When the reaction SiMe3(NMe2) → SiMe3* + NMe2* (dissociative adsorption) on TiO2 (anatase, clean (101) surface) (A = 1.16 nm² per surface cell) is calculated with RPBE//r2SCAN+rVV10 (remark: r2SCAN+rVV10 missed its lab check on barriers), the transition-state energy relative to the adsorbed state is 1.10 eV, the ETS − E(separated reactants) is 1.57 eV, the activation energy for the back reaction is 0.87 eV and the energetic span δE, max(Ej − Ei) with state j after state i is 1.57 eV.
When the reaction Si-Si + H2 → Si-H + H-Si of one molecule with one Si-Si bond in hydrogenated amorphous silicon, with 10% H (modelled as H12Si108) (at one 2.34 Å bond picked for a low transition state, with the attacked Si bonded to 4 Si, and the leaving Si to 4 Si at angles of 93°, 104° and 139° to the bond) is calculated with r2SCAN on r2SCAN+rVV10 geometries (remark: barely checked against measurements; a learned potential made the glass; other bonds change too; probably about 0.2 eV too low, to judge by coupled cluster on molecules; the highest of 3 saddles), the activation barrier ΔE‡ referenced to the molecule's most stable precursor state at the bond is 0.63 eV.
When the etch step (*O)2GeF2 + HCl(g) → (*O)GeClF2 + *OH (HCl breaking the Ge-O back bond; once the site has reacted with 1 HF; Ge in place of the reacting Si atom) on SiO2(101) surface in the α-cristobalite phase with a silanol number of 4.9 OH/nm² (single silanols) (simulation cell of 1.63 nm²) is calculated with HSE06-D3(BJ)//r2SCAN+rVV10 (remark: r2SCAN+rVV10 missed its lab check on barriers), the intrinsic activation barrier (referenced to the adsorbed reactants) is 1.09 eV, the energy of the transition state with respect to the infinitely separated reactants is 0.68 eV and the energy barrier for the reverse reaction is 1.15 eV.
We ran HSE06-D3(BJ)//r2SCAN+rVV10 on the reaction Sb (second layer) + Si (top layer) → Sb (top layer) + Si (second layer) (direct exchange between the top two layers; the two bonded atoms swap places directly, with no adatom or vacancy to help) on clean Si(001)-2×1 (2.36 nm² cell) (remark: not checked against measurements; a bare dimer is flat rather than buckled in some state; its electronic state is in doubt) and found that its activation barrier is 1.01 eV and its activation energy for the back reaction is 2.16 eV.